Formula; Space group; Case; Functional; Remark; Result
TiN; Fm-3m, No. 225; crystal surface cut parallel to the (9 -1 1) plane, unreconstructed, vicinal to (100), second most stable step-edge termination (PBEsol, mid-range chemical potentials), lowest-coordinated atom 3-fold Ti, deficit of 0.5 N atoms per period relative to bulk plus terraces; GGA-PBEsol; not checked against measurements; surface energy (chemical potentials midway between the pure elements' limits) 2.03 J/m²
tetragonal SrTiO3; -; Ti vacancy (V_Ti), charge -3, spin 1/2, about C1 symmetry, nucleus: O with 2 Ti at 1.90 to 2.06 Å and 3 Sr at 2.68 to 2.83 Å, 5.12 Å from the atom with the most spin; HSE; "this charge is never the stable one; some of the distortion may be the host's own"; net p spin on the atom (in its PAW sphere) 0.016 electrons
HI adsorbed on bare NiAl(110); -; coverage 1.08 per nm², reacted: split into I (on Al and Ni) and H (on Ni), 1 I-H bond opened; r2SCAN+rVV10; "this method missed its lab check; other products may be lower"; reactive adsorption energy from the gas (negative if exothermic) -2.17 eV
rutile-type TiO2 with 2 substitutional Y on the Ti sublattice and 1 vacancy on the O sublattice per 16-formula-unit cell; -; most stable of the configurations tested, unstressed P1 structure, axes as in ideal rutile with a ≤ b; PBEsol on r2SCAN+rVV10 geometries; "not checked against measurements; the rutile cell is partly reconstructed; the rutile cell can't hold a distortion that may lower it"; "mean Born effective charge of Ti along a 5.63 e; mean Born effective charge of Ti along b 5.58 e; mean Born effective charge of Ti along c 6.64 e; mean Born effective charge of Y along a 4.10 e; mean Born effective charge of Y along b 4.13 e; mean Born effective charge of Y along c 4.83 e"